DFT (r2SCAN) run on Ta at the coincidence interface of Ir(111) with β-Si3N4(0001), one solute atom per 1.60 nm², matched at 25:3 surface cells, rotated by 30°, Si3N4 strained by 3.2% and 3.2% (remark: this method missed its lab check; an idealized interface, with no sites tried inside the Si3N4; the fracture surfaces are metastable) finished: Rice-Wang change in work of separation per solute atom, solute on the Ir fracture surface (negative if embrittling) = 0.44 eV, change in work of separation per unit area (solute on the Ir fracture surface) = 0.04 J m⁻²
PBEsol (partly with r2SCAN force constants) + T-matrix and Boltzmann transport run on monoclinic hafnium oxide [P2₁/c], cobalt-for-hafnium substitution, charge state -2, 3 unpaired electrons, free-carrier scattering neglected, directionally averaged (remark: the same calculation in r2SCAN missed its lab check on dopants that give free carriers; the defect's scattering is probably a little low; leaves out scattering by the defect's spin or reorientation; the host's anharmonic force constants fit less well than usual) finished: number density of defects degrading the 300 K lattice thermal conductivity by 10% = 5.6e+19 cm⁻³, number density of defects degrading the 300 K lattice thermal conductivity by 50% = 8.2e+20 cm⁻³
DD-PBE0 + transition-state theory with r2SCAN prefactors run on interstitial hydrogen in amorphous indium gallium tin oxide (In:Ga:Sn = 1:1:1), site-averaged (remark: a learned potential made the glass; not checked against measurements; in r2SCAN it would probably ionise first at some sites) finished: base-10 logarithm of the transition-state-theory rate (per second) of the lowest-barrier H hop between metal neighbors, q = -1, 100 °C = 4.0, base-10 logarithm of the transition-state-theory rate (per second) of the lowest-barrier H hop between metal neighbors, q = -1, 250 °C = 6.7, base-10 logarithm of the transition-state-theory rate (per second) of the lowest-barrier H hop between metal neighbors, q = -1, 400 °C = 8.2
DFT-PBEsol run on amorphous SiO₂ with 4.1 OH/nm², band of the bend of OH bonded to Si (the highest in wavenumber of 3 such; one mode per cell) at the reacting site after the step (O)2Hf(NEtMe)2* + H2O → (O)2Hf(NEtMe)(OH)* + HNEtMe (earlier: Hf(NEtMe)4 binds at O-H and loses NEtMe as HNEtMe, then the grafted group loses NEtMe as HNEtMe to another O-H), 1.5 nm² per periodic cell (remark: not checked against measurements; one small patch, and a learned potential made the glass; the product may have lower forms) finished: integrated IR absorption intensity per cell, polarised along the surface normal = 32 km/mol
harmonic transition-state theory on rev-vdW-DF2 run on reaction Rh(acac)(cod)* → Rh(cyclo[CH2CH2CHCHCH2CHCHCH])(acac)* + H* on Rh(211) precovered with 7.9 NH per nm², 1.78 nm² cell, acac: acetylacetonate, cod: 1,5-cyclooctadiene (remark: this method missed its lab check on clean surfaces' barriers; the surface itself rearranges; may be too fast, as any rise to the separated fragments isn't counted) finished: log10 k_fwd (s⁻¹) at 200 °C = -0.9, log10 k_fwd (s⁻¹) at 300 °C = 1.4, log10 k_fwd (s⁻¹) at 400 °C = 3.1
r2SCAN ΔSCF on r2SCAN+rVV10 geometries run on bare cubic TaN(100), distorted, surface Ta atom (bonded to 5 N, and to As of the adsorbate; 0.6 Å below the adsorbate-free surface's top heavy atom) beside intact adsorbed AsH3, coverage 0.65 per nm² (remark: its lab check passed, but had no case like this; the thin slab distorts; the surface is metastable, as it has a lower form; the slab is probably too thin, so it may be 0.4 eV off; its calibration, in a metal, may not carry over; at best metastable, as a reacted form is lower) finished: E_B(Ta 4f7/2) (E_F = 0, calibrated to one experimental line) = 23.81 eV
r2SCAN+rVV10 run on Cl-covered Pd(111) at a coverage of 3.8 Cl atoms/nm², starting from the clean surface, 0.79 nm² slab cell (remark: from a provisional projection; its electronic state is in doubt; r2SCAN+rVV10's magnetism here may be an artefact) finished: mean ICOHP of the intact Pd–Pd back bonds before modification, for surface Pd bonded to 1 Cl of the added atoms = -0.91 eV, avg. ICOHP (Pd–Pd back bonds, intact), after modification, surface Pd bound to 1 added Cl = -0.85 eV
PBEsol on HSE06 geometries run on 4H-SiC [P63mc], Ti on Si's site next to interstitial N, 4H polytype, charge 0, spin 1/2, on the quasi-cubic site of Si, about Cs symmetry, nucleus: C with 4 Si at 1.85 to 1.90 Å, 2.56 Å from the atom with the most spin, mean of 2 alike finished: ¹³C isotropic hyperfine parameter a_iso = 17.1 MHz, b(¹³C) (where A∥ = a + 2b) = 3.60 MHz, ∫(ρ↑ − ρ↓) dV over the atom's Voronoi cell = 0.033 electrons
DFT (r2SCAN) run on wurtzite aluminum nitride [P6₃mc], phosphorus-for-nitrogen substitution, overall spin moment 1 μB when the defect charge is +3, 0 μB when it is +2 (remark: the same atoms are lower as another defect; one charge would lose its carrier to a band; such values missed their lab check) finished: relaxation energy in charge state +3, from the equilibrium geometry of charge state +2 = 0.65 eV, S (q = +3, from the q = +2 geometry) = 11, effective phonon energy ħΩ in charge state +3, along the +3/+2 configuration coordinate = 50 meV, relaxation energy in charge state +2, from the equilibrium geometry of charge state +3 = 0.80 eV, S (q = +2, from the q = +3 geometry) = 13, effective phonon energy ħΩ in charge state +2, along the +3/+2 configuration coordinate = 55 meV
DD-r2SCAN run on hexagonal gallium nitride, phosphorus-for-nitrogen substitution adjacent to a native gallium interstitial, overall spin moment 1 μB when the defect charge is +2, 0 μB when it is +1 (remark: one charge is never the lowest (negative U); such barriers missed their lab check, and real ones can be far lower) finished: classical e⁻ capture barrier (CCD curve crossing, q_initial = +2) = 0.27 eV, Marcus activation energy for electron capture by the defect in charge state +2 = 0.14 eV, classical barrier for hole capture at charge state +1 (configuration-coordinate diagram) = 0.56 eV, non-radiative hole-capture barrier by Marcus theory, starting from charge state +1 = 0.42 eV
ωB97M-V/SMD//B3LYP-D4 with no outer waters run on aqueous species TeO(C₂H₃O₂)₂(OH)₃⁻, octahedral, singlet, ligand bound by 2 carboxyl O; ligand, in any protonation state: acetate finished: lowest tellurium–carboxyl oxygen Wiberg bond order = 0.38, highest Wiberg bond index for coordination of the ligand's carboxyl oxygen to tellurium = 0.40, Wiberg bond order between Te and the oxo ligand = 0.98, minimum tellurium–hydroxide Wiberg bond index = 0.60, highest WBI among the Te–OH bonds = 0.64
hybrid DFT (HSE06) run on A-lanthanum oxide, aluminum-for-lanthanum substitution adjacent to an yttrium-for-lanthanum substitution, charge -1, spin 1/2, about Cs symmetry, nucleus: O with 1 Y at 2.20 Å and 3 La at 2.34 to 2.43 Å, 2.2 Å from the atom with the most spin, mean of 2 alike finished: isotropic hyperfine parameter a for ¹⁷O = -3.52 MHz, anisotropic ¹⁷O hyperfine coupling constant b (A∥ = a + 2b) = -4.29 MHz, e²qQ/h for ¹⁷O = 0.79 MHz, quadrupolar asymmetry parameter η_Q = 0.38, ∫(ρ↑ − ρ↓) dV over the atom's Voronoi cell = 0.072 electrons, spin-up minus spin-down p occupation in the atom's PAW sphere = 0.017 electrons
optB86b-vdW on r2SCAN geometries run on RhAl [Pm-3m], Ca migration by the vacancy mechanism, on Rh's site, paired with a vacancy of Rh (remark: not checked against measurements; an upper bound; activation energies built on it missed their lab check) finished: migration barrier in all three dimensions = 3.42 eV, maximum saddle-point energy of the dopant-moving jumps, with the lowest dopant–vacancy pair as zero = 1.88 eV
rev-vdW-DF2 run on AlH3(N(CH3)3) adsorbed on Al/Sc-terminated Al3Sc(111) precovered with 3.0 (Cp) per nm², slab cell with a surface area of 2.03 nm² (remark: the surface itself rearranges; may include a further rebuilding of the surface) finished: closest Al(ads)–Sc(surf) contact = 3.11 Å, closest H(ads)–Sc(surf) contact = 1.99 Å, d(Al–N) in the adsorbate = 2.10 Å, d(C–N) in the adsorbate = 1.48 Å, longest intra-adsorbate Al-H bond length = 1.66 Å
DFT-PBEsol run on bare Mo(110) surface, band of the bend of CH bonded to two C and two Mo (mixed with the bend of CH bonded to two C and Mo; the 2nd highest in wavenumber of 5 such; 2 modes per cell) at the reacting site after the step C5H5* → C5H4* + H* (earlier: Cp is adsorbed alone), 1.1 nm² per periodic cell (remark: not checked against measurements; the product may have lower forms) finished: integrated IR absorption intensity per cell, polarised along the surface normal = 0.9 km/mol
LAK on r2SCAN geometries run on amorphous In-Ga-O with In:Ga = 1:5, Ga atom (bonded to 4 O; 3.56 Å from the defect) at interstitial H (charge -1; as H on metal; nearest metals Ga at 1.9 Å, In at 1.9 Å, Ga at 3.0 Å, Ga at 3.2 Å and Ga at 3.5 Å) (remark: such values missed their lab check; a learned potential made the glass; usually not the lowest form at this charge) finished: gallium-71 quadrupolar coupling C_Q = 20.6 MHz
PBEsol ΔSCF on r2SCAN geometries run on beta-Ga2O3 [C2/m], Ca on Ga's site next to interstitial H, charge 0, on the Ga site with 6 O at 1.94 to 2.07 Å, atom: O with 1 H at 1.01 Å, 2 Ga at 1.90 to 2.07 Å and 1 Ca at 2.32 Å, 1.0 Å from the defect (remark: such values missed their lab check) finished: O 1s binding energy shift with respect to the corresponding site in the pristine bulk = 1.48 eV, O 1s core-level shift with respect to the site-averaged pristine bulk value = 1.26 eV
HSE06 on r2SCAN geometries run on amorphous indium gallium zinc oxide with an atomic ratio of In:Ga:Zn = 3:1:1, Zn atom (bonded to 4 O at 1.90 to 2.29 Å), quenched structure 7, no defects (remark: such values missed their lab check; a learned potential made the glass) finished: nuclear quadrupole coupling constant C_Q of ⁶⁷Zn = 38.3 MHz
r2SCAN+rVV10//rev-vdW-DF2 run on Ru(CH2CHCH2)2(cod) adsorbed on Ru(0001) precovered with 10.1 H per nm², 1.59 nm² cell, cod: 1,5-cyclooctadiene (remark: the same calculation in rev-vdW-DF2 missed its lab check on clean surfaces; it may split as it lands; the search may have missed a lower arrangement of the layer) finished: change in adsorption energy relative to the clean surface (positive = weaker binding) = 0.25 eV
HSE06 ΔSCF on r2SCAN+rVV10 geometries run on bare rutile TiO2(110), surface Ti atom (bonded to 5 O, and to C of the adsorbate; 0.9 Å below the adsorbate-free surface's top heavy atom) beside the adsorbed product of the step AlMe3 → AlMe2* + Me*, coverage 0.87 per nm² (remark: its lab check passed, but had no case like this; its calibration, in a metal, may not carry over; the product may have lower forms; less sure, as electrons probably drifted into a level that the hole pulls down; less sure for a transition metal in a compound) finished: binding energy E_b of the titanium 2p3/2 level with respect to the vacuum level of the surface without adsorbates (calibrated to one measured line) = 463.51 eV
RPBE//rev-vdW-DF2 run on Ir(CH₂CHCH₂)(CO)₃* → Ir(CH₂CHCH)(CO)₃* + H* on Ir(111) (remark: the barrier may be far too high, as the path may not begin at the reactant's lowest pose; it probably has a faster way to split) finished: apparent activation barrier, referenced to the gas-phase reactant = -0.97 eV
PBEsol (partly with r2SCAN force constants) + T-matrix and Boltzmann transport run on indium gallium zinc oxide [R3m], rhenium-for-indium substitution, modeled as ordered, net defect charge +1 e, 2S = 3, defects at 1 × 10²⁶ m⁻³, scattering by free carriers omitted (remark: the same calculation in r2SCAN missed its lab check on dopants that give free carriers; the defect's scattering is probably a little low; leaves out scattering by the defect's spin or reorientation; the real, disordered material conducts heat much less well) finished: κ_L (⊥ c, 300 K) = 23.8 W/m·K, κ_ph(300 K) along c = 15.9 W/m·K
PBEsol on HSE06 geometries run on HfZrO4 [Pc], Al on Hf's site next to La on Hf's site, polar orthorhombic phase, Hf and Zr in alternate (001) planes, charge -1, spin 1/2, about C1 symmetry, nucleus: Zr with 7 O at 2.06 to 2.29 Å, 3.55 Å from the atom with the most spin (remark: this charge is never the stable one; the isotropic part lacks core polarization) finished: b(⁹¹Zr) (axial hf coupling, A∥ = a + 2b) = -0.51 MHz
r2SCAN+rVV10 run on MgSe₂Zn [P4̄m2], tellurium-for-selenium substitution, ordered phase of the alloy finished: Bader charge of the Te atom in charge state 0 = -1.10 e
DD-PBE0 on r2SCAN geometries run on single interstitial Mg atom in a-Na₂Si₂O₅, q = +2, E_F = E_g/2 above the VBM, average of the lowest-energy sites of all cells (remark: not checked against measurements; a learned potential made the glass) finished: dissolution energy with respect to a free Mg atom = -5.62 eV
DD-PBE0 on HSE06 geometries run on carbon [Fd3̄m], aluminum-vacancy complex, charge -1, spin 1, about D3d symmetry, nucleus: C with 3 C at 1.51 to 1.52 Å and 1 Al at 2.02 Å, with the most spin, mean of 6 alike finished: ¹³C isotropic hyperfine parameter a_iso = 44.1 MHz, b(¹³C) (where A∥ = a + 2b) = 13.4 MHz, ∫(ρ↑ − ρ↓) dV over the atom's Voronoi cell = 0.232 electrons
PBE0-D3(BJ)/SMD//B3LYP-D4 with 12 explicit outer waters run on complexation of aqueous [NbO(C₂H₃O₂)(OH)₂(H₂O)₂] by C₂H₄O₂ to form [NbO(C₂H₃O₂)(C₂H₄O₂)(OH)₂(H₂O)] with loss of H₂O, ligand, in any protonation state: acetate (remark: not checked against measurements, and ωB97M-V/SMD's mean absolute error on binding constants is 2.5 log units) finished: log K value for the reaction at 25 °C = -2.0
rev-vdW-DF2//r2SCAN+rVV10 run on otherwise clean Ge(001)-2×1, reaction Al(CH3)2* → AlCH3* + CH3* (decomposition of an adsorbed fragment; the group's CH3 moves to a surface Ge atom that is three or more bonds from its site, and its Al atom bonds to a surface Ge atom that is two bonds from its site) at the two atoms of one dimer (Ge-Al(CH3)2 and Ge-CH3), 2.56 nm² cell (remark: not checked against measurements; a state with two lone dangling bonds may have a lower, spin-polarized form) finished: reaction energy, E(products) − E(reactants) = 0.22 eV
HSE06 on r2SCAN geometries run on amorphous In-Ga oxide (In:Ga = 3:1), O atom (bonded to 3 In; 1.71 Å from the defect) at an O vacancy holding two H (charge +2; as one H on metal and a hydroxyl; the missing O was bonded to 3 In and 1 Ga; nearest metals Ga at 2.0 Å, In at 2.1 Å, In at 2.2 Å, In at 2.4 Å and In at 3.6 Å) (remark: such values missed their lab check; a learned potential made the glass) finished: NQCC C_Q for ¹⁷O = 4.34 MHz
HSE06 on r2SCAN+rVV10 geometries run on Mg/Si co-substituted Al₀.₆₇Sc₀.₃₃N in the layered hexagonal phase, kept flat, with cation-site fractions of 4.17% and 4.17%, respectively, fully relaxed, single Al₂₈Sc₁₆Si₂Mg₂N₄₈ SQS (remark: this method missed its lab check) finished: calculated band gap (counting any defect levels) = 2.82 eV
hybrid DFT (HSE06) run on Ti substituting for Ga near the a-Al₂O₃/a-InGa₃Zn₂O₈ interface, 0.4 Å into the amorphous InGa3Zn2O8 from interface 1, at a site bonded to 4 O, Fermi level at the VBM of amorphous InGa3Zn2O8, against hcp Ti and α-Ga (remark: one site in one model; a hybrid's energy for a metal is a doubtful reference; not checked against measurements) finished: formation energy for a defect charge of +1 = -6.27 eV, formation energy for a defect charge of 0 = -2.62 eV
transition-state theory on HSE06-D3(BJ)//r2SCAN+rVV10 run on (2×1) Si₀.₅Ge₀.₅(100) with one chlorine atom chemisorbed on each atom of the surface dimers, etch step Cl2(g) → Cl (held as an anion, near the surface but with no covalent bond to it) + Cl (on a further Ge and a further Si), with the surface's Ge-Si parted (the first reaction of Cl2 near the Si-Ge back bond of (*Ge)2(*GeCl)SiCl), near the site: one Ge that starts bonded to Si at 2.38, Ge at 2.44, Ge at 2.44 and Ge at 2.45 Å, 1.22 nm² cell (remark: r2SCAN+rVV10 missed its lab check on barriers; another bond may react more easily; one random arrangement of the alloy) finished: log₁₀ of the barrier-crossing rate (s⁻¹ per free site) from the gas phase at 25 °C and 1 Torr = -6.6, log₁₀ of the barrier-crossing rate (s⁻¹ per free site) from the gas phase at 250 °C and 1 Torr = -2.7, log₁₀ of the barrier-crossing rate (s⁻¹ per free site) from the gas phase at 600 °C and 1 Torr = -0.6, decadic logarithm of the barrier-crossing rate constant in s⁻¹ from the adsorbed state at 25 °C = 0.0, decadic logarithm of the barrier-crossing rate constant in s⁻¹ from the adsorbed state at 250 °C = 5.0